* PdPt3Ba2Ge4 [P-4m2, No. 115], point defect V_Pt^0 (4-fold site), 30-atom cell, μi = μi(pure element): revTPSS (remark: doubtful: it includes the strain energy of another functional's geometry) E_form 1.62 eV
* AlCu3Ca2Ge4 [P-4m2, No. 115], point defect V_Ca^0, 30-atom cell, μi = μi(pure element): MACE-MPA-0 (machine-learned potential) E_form 2.85 eV
* Pt3Ag3Te8 [R-3m], neutral Ag-on-Te antisite (next to 1 Ag and 3 Pt), 28-atom cell, from the pure elements: SevenNet-0 (machine-learned potential) E_form 0.88 eV
* AgInTe2 [P-4m2], neutral Ag vacancy, 32-atom cell, from the pure elements: DFT-LDA E_form 0.38 eV
* Cd2Hg3S3Se2 [Imm2], neutral Li interstitial, 30-atom cell, from the pure elements: HSE (remark: doubtful: it includes the strain energy of another functional's geometry) E_form -0.59 eV
* VZn2AcN4 [I-42m, No. 121], point defect v_N^0, 32-atom cell, μi = μi(pure element): r²SCAN+rVV10 E_form 2.70 eV
* SnPtCa [P31m, No. 157], point defect C_i^0, 27-atom cell, μi = μi(pure element): r²SCAN E_form 2.45 eV
* SnAuAgBaSe4 [C2, No. 5], point defect V_Ag^0, 32-atom cell, μi = μi(pure element): PET-OMat-S (machine-learned potential) E_form 0.42 eV